Simulation summary

Calculations on Cl₆HgRbTl [P312] with r2SCAN+rVV10 yield a mean Bader charge on rubidium atoms of 0.89 e, a mean Bader charge on thallium atoms of 1.41 e, a mean Bader charge on mercury atoms of 0.97 e and a mean Bader charge on chlorine atoms of -0.54 e. Calculations on Te2SO7 [Pmn21] with r2SCAN+rVV10 yield a mean Bader charge on tellurium atoms of 2.53 e, a mean Bader charge on sulfur atoms of 4.04 e and a mean Bader charge on oxygen atoms of -1.30 e. With r2SCAN, we obtain for GaIrPtZn [Pmmm] a mean Bader charge on iridium atoms of -0.73 e, a mean Bader charge on platinum atoms of -0.79 e, a mean Bader charge on zinc atoms of 0.68 e and a mean Bader charge on gallium atoms of 0.84 e. With r2SCAN, we obtain for FMoO₄Tb [P2₁/c] a mean Bader charge on terbium atoms of 2.33 e, a mean Bader charge on molybdenum atoms of 2.77 e, a mean Bader charge on oxygen atoms of -1.08 e and a mean Bader charge on fluorine atoms of -0.80 e. Calculations on Fe3Al [Fm-3m] with r2SCAN yield a mean Bader charge on iron atoms of -0.48 e and a mean Bader charge on aluminum atoms of 1.45 e. With r2SCAN, we obtain for Co₂La₄Mg₃ [P2/m] a mean Bader charge on lanthanum atoms of 0.88 e, a mean Bader charge on magnesium atoms of -0.15 e and a mean Bader charge on cobalt atoms of -1.53 e. With r2SCAN, we obtain for Au₆InZn₈ [R-3] a mean Bader charge on gold atoms of -0.84 e, a mean Bader charge on zinc atoms of 0.54 e and a mean Bader charge on indium atoms of 0.72 e. With r2SCAN+rVV10, we obtain for C₁₈H₁₄OS₂ [P-1] a mean Bader charge on carbon atoms of -0.01 e, a mean Bader charge on hydrogen atoms of 0.06 e, a mean Bader charge on oxygen atoms of -1.15 e and a mean Bader charge on sulfur atoms of 0.26 e. With r2SCAN+rVV10, we obtain for CdCl₅In₂Li [Cmc2₁] a mean Bader charge on lithium atoms of 0.90 e, a mean Bader charge on cadmium atoms of 1.21 e, a mean Bader charge on indium atoms of 0.80 e and a mean Bader charge on chlorine atoms of -0.74 e. With r2SCAN, we obtain for Ga₃Pd₂Zr₂ [C2/m] a mean Bader charge on zirconium atoms of 1.55 e, a mean Bader charge on palladium atoms of -0.96 e and a mean Bader charge on gallium atoms of -0.39 e. Calculations on InNi₉Sc₂ [R-3m] with r2SCAN yield a mean Bader charge on scandium atoms of 1.55 e, a mean Bader charge on nickel atoms of -0.41 e and a mean Bader charge on indium atoms of 0.61 e. With r2SCAN+rVV10, we obtain for AsOSe₂Y [P4/nmm] a mean Bader charge on yttrium atoms of 2.15 e, a mean Bader charge on arsenic atoms of 0.61 e, a mean Bader charge on oxygen atoms of -1.40 e and a mean Bader charge on selenium atoms of -0.67 e. Calculations on Hf2Fe2Si2C [C2/m] with r2SCAN yield a mean Bader charge on hafnium atoms of 1.73 e, a mean Bader charge on iron atoms of -0.35 e, a mean Bader charge on silicon atoms of -0.61 e and a mean Bader charge on carbon atoms of -1.54 e. With r2SCAN, we obtain for AgFe2S3 [P21/c] a mean Bader charge on silver atoms of 0.49 e, a mean Bader charge on iron atoms of 1.09 e and a mean Bader charge on sulfur atoms of -0.89 e. With r2SCAN, we obtain for AgAlZn₅ [C2/c] a mean Bader charge on silver atoms of -0.29 e, a mean Bader charge on zinc atoms of -0.11 e and a mean Bader charge on aluminum atoms of 0.83 e. With r2SCAN+rVV10, we obtain for Bi₃In₂ [P1] a mean Bader charge on indium atoms of 0.27 e and a mean Bader charge on bismuth atoms of -0.18 e. Calculations on FeIrP₂Sr [I-4m2] with r2SCAN yield a mean Bader charge on strontium atoms of 1.44 e, a mean Bader charge on iron atoms of 0.53 e, a mean Bader charge on iridium atoms of -0.64 e and a mean Bader charge on phosphorus atoms of -0.67 e. Calculations on MnO₄Ti [I-4m2] with r2SCAN+U yield a mean Bader charge on manganese atoms of 2.06 e, a mean Bader charge on titanium atoms of 2.41 e and a mean Bader charge on oxygen atoms of -1.12 e. Calculations on NbPt₄Zn₃ [P4/mmm] with r2SCAN yield a mean Bader charge on niobium atoms of 1.23 e, a mean Bader charge on platinum atoms of -0.79 e and a mean Bader charge on zinc atoms of 0.64 e. With r2SCAN, we obtain for Ce₃GaMg₂Pt₃ [Amm2] a mean Bader charge on cerium atoms of 1.41 e, a mean Bader charge on magnesium atoms of 1.42 e, a mean Bader charge on platinum atoms of -2.33 e and a mean Bader charge on gallium atoms of -0.10 e. With r2SCAN+U, we obtain for Ge₂NiO₆Zn [P2₁/c] a mean Bader charge on zinc atoms of 1.40 e, a mean Bader charge on nickel atoms of 1.39 e, a mean Bader charge on germanium atoms of 2.47 e and a mean Bader charge on oxygen atoms of -1.29 e. With r2SCAN+rVV10, we obtain for Rb3Y2InS6 [C2/m] a mean Bader charge on rubidium atoms of 0.80 e, a mean Bader charge on yttrium atoms of 2.05 e, a mean Bader charge on indium atoms of 1.46 e and a mean Bader charge on sulfur atoms of -1.32 e. With r2SCAN, we obtain for Tl3Zn2F7 [I4/mmm] a mean Bader charge on thallium atoms of 0.87 e, a mean Bader charge on zinc atoms of 1.51 e and a mean Bader charge on fluorine atoms of -0.81 e. With r2SCAN, we obtain for NaAcTc2O8 [I-4] a mean Bader charge on sodium atoms of 0.91 e, a mean Bader charge on actinium atoms of 2.41 e, a mean Bader charge on technetium atoms of 2.43 e and a mean Bader charge on oxygen atoms of -1.02 e. Calculations on C15H10Cl2N4O2 [P-1] with r2SCAN+rVV10 yield a mean Bader charge on carbon atoms of 0.48 e, a mean Bader charge on hydrogen atoms of 0.08 e, a mean Bader charge on oxygen atoms of -1.20 e, a mean Bader charge on nitrogen atoms of -1.28 e and a mean Bader charge on chlorine atoms of -0.23 e. Calculations on NiRuSe₄ [P2₁/c] with r2SCAN yield a mean Bader charge on nickel atoms of 0.62 e, a mean Bader charge on ruthenium atoms of 0.42 e and a mean Bader charge on selenium atoms of -0.26 e. Calculations on Sr3Fe2GeO9 [P-3m1] with r2SCAN+U yield a mean Bader charge on strontium atoms of 1.63 e, a mean Bader charge on iron atoms of 1.97 e, a mean Bader charge on germanium atoms of 2.54 e and a mean Bader charge on oxygen atoms of -1.26 e. With r2SCAN+rVV10, we obtain for ordered Cs₀.₅Rb₀.₅S [Pnma] a mean Bader charge on cesium atoms of 0.78 e, a mean Bader charge on rubidium atoms of 0.80 e and a mean Bader charge on sulfur atoms of -0.79 e. With r2SCAN+rVV10, we obtain for Cl₉NW₂ [P2₁/c] a mean Bader charge on tungsten atoms of 2.52 e, a mean Bader charge on nitrogen atoms of -1.05 e and a mean Bader charge on chlorine atoms of -0.44 e. Calculations on As₂CaCoMn [Cm] with r2SCAN yield a mean Bader charge on calcium atoms of 1.43 e, a mean Bader charge on manganese atoms of 0.79 e, a mean Bader charge on cobalt atoms of 0.23 e and a mean Bader charge on arsenic atoms of -1.23 e. With r2SCAN, we obtain for Al₄CaTa₂ [I4/mmm] a mean Bader charge on calcium atoms of 1.30 e, a mean Bader charge on tantalum atoms of -0.22 e and a mean Bader charge on aluminum atoms of -0.22 e. Calculations on CdNa₂Se₂ [P3m1] with r2SCAN+rVV10 yield a mean Bader charge on sodium atoms of 0.84 e, a mean Bader charge on cadmium atoms of 0.72 e and a mean Bader charge on selenium atoms of -1.20 e.